cubic perovskite barium zirconate / r2SCAN+rVV10 / effective mass of electrons: 0.55 m₀
La2MgGeO6 [R-3] / DFT-r2SCAN / effective mass of electrons: 2.24 m₀
Se₂S [P3m1, #156] / DFT-r2SCAN / effective mass of electrons: 0.14 m₀
lithium magnesium bismuth antimonide (LiMg₄BiSb₂) [R-3m, #166] / DFT-r2SCAN / effective mass of electrons: 0.28 m₀
α-GaO(OH) [Pnma] / DFT-r2SCAN / effective mass of electrons: 0.35 m₀
AgNO3·H2O [C2] / r2SCAN+D4 / effective mass of electrons: 1.24 m₀
CsGeF₃ [R3m, #160] / DFT-r2SCAN / effective mass of electrons: 0.88 m₀
InTe [C2/m] / r2SCAN+rVV10 / effective mass of electrons: 0.23 m₀ [experiment: InTe (tetragonal, I4/mcm): electron mass 0.09 m_e]